Computed values

compound & case & method & dNN(I–Mo) at q = 0 [Å] & magnitude of the I displacement from its lattice site for defect charge 0 [Å] & dNN(I–Mo) at q = -1 [Å] & magnitude of the I displacement from its lattice site for defect charge -1 [Å] \\
\hline
3R-MoS₂ & substitutional I impurity at the S site, on the 3a site with 3 Mo neighbours at a mean 2.40 Å & HSE06 & 2.72 & 0.47 & 2.82 & 0.51 \\